Computed values

O3Te, N replacing O (N_{O}) in a sheet, 1/24 substitution by HSEsol => theoretical largest eigenvalue gap in the neighborhood of the Fermi level 3.032 eV, theoretical HOMO-LUMO energy gap ΔE_HL 3.032 eV, total spin magnetic moment of the cell 1 μB, largest local magnetic moment (spin contribution) 0.795 μB
Ag2KO4V (I-42m, No. 121) by DFT-HSE06 => theoretical largest eigenvalue gap in the neighborhood of the Fermi level 2.583 eV, theoretical HOMO-LUMO energy gap ΔE_HL 2.583 eV